First-principles data

crystal  space group  case  functional  shortest H–Hf bond length at the defect [angstrom]
hafnium dioxide  Pca2_1  H–La defect pair (H(i)–La(Hf)), q = -2, point group C1  PBEsol at r2SCAN's lattice  2.029